DFT results

HSE06 gives ottemannite (tin sesquisulfide) in Pnma, No. 62 a calculated minimum direct band gap of 1.53 eV.
HSE06 gives orthorhombic Na2AgSb in Cmcm, No. 63 a calculated minimum direct band gap of 1.14 eV.
r2SCAN predicts that BeWN2 in P-6m2 has a calculated minimum direct band gap of 1.63 eV.
HSE06 gives orthorhombic KNaCl2 in Imma, No. 74 a calculated minimum direct band gap of 6.35 eV.
r²SCAN+rVV10 gives alpha-mercurous molybdate a calculated minimum direct band gap of 1.98 eV.
r2SCAN gives TmAg2AsSe4 in P2 (remark: 4f levels left out) a calculated minimum direct band gap of 1.39 eV.
HSE06 predicts that CsCu3O2 in P-3m1 has a calculated minimum direct band gap of 3.00 eV.
r²SCAN+rVV10 predicts that orthorhombic K2NiTe in Amm2, No. 38 (treated as non-magnetic) has a calculated minimum direct band gap of 0.40 eV.
HSE06 predicts that rhombohedral AuScO2 in R-3m, No. 166 has a calculated minimum direct band gap of 2.91 eV.
HSE06 predicts that orthorhombic Na2SiP2 in Ibam, No. 72 has a calculated minimum direct band gap of 2.02 eV.
HSE06 gives tetragonal RaIF in P4/nmm, No. 129 a calculated minimum direct band gap of 5.24 eV.
r2SCAN gives Na3PO4 in Pmn21 a calculated minimum direct band gap of 4.63 eV.
HSE06 predicts that cubic Ba2YVO6 in Fm-3m, No. 225 has a calculated minimum direct band gap of 2.89 eV.
HSE06+D3 gives trigonal Cu3Ge4Te2I7 in P3m1, No. 156 a calculated minimum direct band gap of 0.92 eV, a mass per unit volume of 5.87 g/cm3 and an energy above the convex hull of competing phases of 40 meV atom⁻¹.
HSE06 predicts that rhombohedral Sr2Cd2P2Te in R-3m, No. 166 has a calculated minimum direct band gap of 1.56 eV.
HSE06 gives orthorhombic LiBeBN2 in Pmm2, No. 25 a calculated minimum direct band gap of 4.00 eV.
HSE06 predicts that monoclinic Lu2(NO2)Cl5 in Cm, No. 8 has a calculated minimum direct band gap of 4.40 eV.
HSE06 predicts that cubic TlBa2NbO6 in Fm-3m, No. 225 has a calculated minimum direct band gap of 4.09 eV, a mass per unit volume of 7.49 g/cm3 and an energy above the convex hull of competing phases of -23 meV atom⁻¹.
HSE06 gives triclinic KBiNb2O7 in P1, No. 1 a calculated minimum direct band gap of 4.15 eV, a calculated electronic band gap E_g with SOC included of 3.99 eV, a mass per unit volume of 5.45 g/cm3 and an energy above the convex hull of competing phases of 10 meV atom⁻¹.
HSE06 gives monoclinic Ba3Al2Te6 in C2/c, No. 15 a calculated minimum direct band gap of 2.49 eV.
HSE06 predicts that rhombohedral AcGaO3 in R-3c, No. 167 has a calculated minimum direct band gap of 4.98 eV.
r2SCAN predicts that orthorhombic CaMgF4 in Cmc2_1, No. 36 has a calculated minimum direct band gap of 7.69 eV.
HSE06 predicts that Pb2ZrTiO6 in R3 has a calculated minimum direct band gap of 3.86 eV.
HSE06 predicts that cubic Ti(SeO3)2 in Pa-3, No. 205 has a calculated minimum direct band gap of 4.28 eV, a mass per unit volume of 3.68 g/cm3 and an energy above the convex hull of competing phases of -73 meV atom⁻¹.